First-principles data

Calculations on ZnTlAlSe₃Te in P1 with GGA-PBEsol yield a calculated band gap of 0.38 eV.

Calculations on LiIrSSe in R3m with GGA-PBEsol yield a formation energy of -0.52 eV/atom.

Calculations on Ti₄Pt₄PbSi₃ in I4̄2m with GGA-PBEsol yield a bulk modulus of 167 GPa.

With GGA-PBEsol, we obtain for CaLaZr₂O₆ in R32 (remark: without LO-TO splitting) a highest zone-center phonon of 687 cm-1.

With HSE, we obtain for CsHO in Cmc21 a calculated smallest direct gap of 5.430 eV.

With r2SCAN0, we obtain for Rb₂HCl in P4/mmm a calculated band gap of 5.27 eV.

With GGA-PBEsol, we obtain for Ba₃La in Cmmm an elastic Debye temperature of 115.7 K.

Calculations on RbK₂TlBr₄ in P2/m with HSE yield a calculated smallest direct gap of 4.713 eV.